Zr<sub>2</sub>Ti<sub>2</sub>Au [No. 65] was studied in PET-OMat-S (machine-learned potential), where its lowest optical phonon at the zone centre (negative if imaginary) equals 53.41 cm⁻¹.
Pb<sub>2</sub>Hg<sub>4</sub>SSe<sub>5</sub> [No. 156] was studied in r²SCAN, where its volume equals 31.9 Å³ per atom.
As measured, Fe (Fm-3m) has a band gap of 0 eV (gamma, metallic, no gap). Within HSE, fcc Fe [No. 225] is found to have a theoretical band gap of 0.00 eV.
Within PET-OMat-S (machine-learned potential), CoPt<sub>2</sub>Cu<sub>3</sub> [No. 47] is found to have a formation energy of -0.09 eV per atom.